r²SCAN predicts that ScTi2TaC4 [#139] has a Sc 3d contribution to N(EF) in states per eV per Sc atom of 0.068, a Ti 3d contribution to N(EF) in states per eV per Ti atom of 0.14, a Ta 5d contribution to N(EF) in states per eV per Ta atom of 0.10 and a C 2p contribution to N(EF) in states per eV per C atom of 0.14.
r²SCAN+U predicts that Tl2NpW3O12 [#166] has an electric field gradient (EFG) Vzz at thallium nuclei of 1.92 ×10²¹ V/m², a (Vxx − Vyy)/Vzz at the Tl site of 0.00, an electric field gradient (EFG) Vzz at tungsten nuclei of -16.9 ×10²¹ V/m² and a (Vxx − Vyy)/Vzz at the W site of 0.86.
r²SCAN+rVV10 gives UZrS4 [#12] a D(EF) with spin-orbit interaction of 0.34 per eV per atom.
r²SCAN+U gives Li2FePuO6 [#146] a distance to the convex hull of 41 meV per atom, a density of 6.38 g/cm^3 and a formation energy E_f calculated with spin–orbit coupling (SOC) of -2.295 eV/atom.